formula & system & functional & remark & result \\
\hline
F atom loss on electron ionization of gaseous C$_2$F$_3$I leaving a rearranged CFICF⁺ cation and 2 free electrons & parent molecule: trifluoroiodoethylene & B2GP-PLYP-D3(BJ)//ωB97X-D3(BJ) & this method's mean absolute error is over its lab check's limit & thermodynamic threshold (T = 0 K) 14.26 eV \\
gas-phase dissociation SbCl2(SMe) → SbCl(SMe) + Cl & - & PBE0-D3(BJ)//ωB97X-D3(BJ) & not checked against measurements & dissociation energy at 0 K 3.38 eV \\